DFT results

compound, symmetry, case, functional, remark, substitutional energy [eV]
tetrataenite (NiFe), -, "W-on-Fe substitution, 1-in-16 replacement", r2SCAN+rVV10, -, 0.86
In5Al3Sb8, Amm2, "Ge-on-Sb substitution (site 4 of 6), 1-in-16 replacement", r2SCAN+D3(BJ), doubtful: it includes the strain energy of another functional's geometry, 0.90
Cu2HgGeSSe3, Cm, "Pt-on-Cu substitution, 1-in-8 replacement", GGA-PBEsol, -, 1.22
LT-TiPtGe, -, "Re-on-Ge substitution, 1-in-8 replacement", r²SCAN, -, 4.76
Cu3Sn, P63/mmc, "In-on-Cu substitution, 1-in-18 replacement", SevenNet-l3i5 (machine-learned potential), -, 0.64
Ba2CuN2, I4/mmm, "K-on-Ba substitution, 1-in-10 replacement", GGA-PBEsol, -, 2.06
Ta2W3TiC6, P4mm, "Sn substituting for Ta (site 2 of 2), 1 in 8", r²SCAN, -, 5.54
HfZr3STe7, P3m1, "Lu-on-Hf substitution, 1-in-4 replacement", MACE-MPA-0 (machine-learned potential), doubtful: it includes the strain energy of another functional's geometry, -0.48